crystal  symmetry  functional  remark  result
In2FeTeSe3  P1  r2SCAN+rVV10  -  ∂E_g/∂p -11.8 meV/GPa; theoretical dE_g/d ln V 0.39 eV; theoretical derivative of the smallest direct gap with respect to ln V 0.04 eV; logarithmic volume derivative of the magnetic moment 0.10; bulk modulus 32.9 GPa
C12H14O4Zn  Cc  r2SCAN+rVV10  -  ∂E_g/∂p -7.4 meV/GPa; theoretical dE_g/d ln V 0.13 eV; theoretical derivative of the smallest direct gap with respect to ln V 0.00 eV; bulk modulus 17.4 GPa
CuCo11O16  P2/m  r2SCAN+U  -  ∂E_g/∂p -1.5 meV/GPa; theoretical dE_g/d ln V 0.32 eV; logarithmic volume derivative of the magnetic moment 1.19; bulk modulus 216 GPa
h-InMnO3  P63cm  r2SCAN+U  -  ∂E_g/∂p 7.7 meV/GPa; theoretical dE_g/d ln V -1.42 eV; theoretical derivative of the smallest direct gap with respect to ln V -1.42 eV; logarithmic volume derivative of the magnetic moment 0.33; bulk modulus 184 GPa
pentahydrite (MgSO4·5H2O)  -  r2SCAN+rVV10  -  ∂E_g/∂p 138 meV/GPa; theoretical dE_g/d ln V -3.18 eV; theoretical derivative of the smallest direct gap with respect to ln V -3.18 eV; bulk modulus 23.0 GPa
CrSmS3  Pnma  DFT (r2SCAN)  4f levels left out; 4f moments left out  ∂E_g/∂p -5.7 meV/GPa; theoretical dE_g/d ln V 0.54 eV; theoretical derivative of the smallest direct gap with respect to ln V 0.54 eV; logarithmic volume derivative of the magnetic moment 0.31; bulk modulus 94.7 GPa
MoWScO6  P-31c  r2SCAN+U  -  ∂E_g/∂p -17.6 meV/GPa; theoretical dE_g/d ln V 3.07 eV; theoretical derivative of the smallest direct gap with respect to ln V 2.46 eV; logarithmic volume derivative of the magnetic moment 0.28; bulk modulus 175 GPa
Fe5Sm3O12 garnet  -  r2SCAN+U  4f levels left out; 4f moments left out  ∂E_g/∂p -8.5 meV/GPa; theoretical dE_g/d ln V 1.39 eV; theoretical derivative of the smallest direct gap with respect to ln V 1.99 eV; logarithmic volume derivative of the magnetic moment 0.10; bulk modulus 164 GPa
Ag2La2O2TeSe  P4mm  DFT (r2SCAN)  -  ∂E_g/∂p 41.6 meV/GPa; theoretical dE_g/d ln V -2.85 eV; theoretical derivative of the smallest direct gap with respect to ln V -2.85 eV; bulk modulus 68.6 GPa
CeBr2Cl2  P2/c  r2SCAN+rVV10  -  ∂E_g/∂p -35.4 meV/GPa; theoretical dE_g/d ln V 0.35 eV; theoretical derivative of the smallest direct gap with respect to ln V 0.35 eV; bulk modulus 10.0 GPa
tetragonal chalcocite (Cu2S)  -  DFT (r2SCAN)  -  ∂E_g/∂p 30.0 meV/GPa; theoretical dE_g/d ln V -3.04 eV; theoretical derivative of the smallest direct gap with respect to ln V -4.05 eV; bulk modulus 102 GPa
C9H15NO7S  P1  r2SCAN+rVV10  -  ∂E_g/∂p 155 meV/GPa; theoretical dE_g/d ln V -2.20 eV; theoretical derivative of the smallest direct gap with respect to ln V -2.25 eV; bulk modulus 14.1 GPa
Ta2TeO8  C2/m  DFT (r2SCAN)  -  ∂E_g/∂p 53.0 meV/GPa; theoretical dE_g/d ln V -0.94 eV; theoretical derivative of the smallest direct gap with respect to ln V 0.78 eV; bulk modulus 17.7 GPa
La2Br5  P21/m  r2SCAN+rVV10  -  ∂E_g/∂p -27.8 meV/GPa; theoretical dE_g/d ln V 0.79 eV; theoretical derivative of the smallest direct gap with respect to ln V 0.05 eV; logarithmic volume derivative of the magnetic moment 0.08; bulk modulus 28.2 GPa
Mn3Cr3Sb2O16  Cm  r2SCAN+U  -  ∂E_g/∂p -15.0 meV/GPa; theoretical dE_g/d ln V 2.10 eV; theoretical derivative of the smallest direct gap with respect to ln V -0.10 eV; logarithmic volume derivative of the magnetic moment 0.40; bulk modulus 140 GPa
K2NiF4-type ZnRb2F4  -  DFT (r2SCAN)  -  ∂E_g/∂p 31.1 meV/GPa; theoretical dE_g/d ln V -1.44 eV; theoretical derivative of the smallest direct gap with respect to ln V -3.60 eV; bulk modulus 46.5 GPa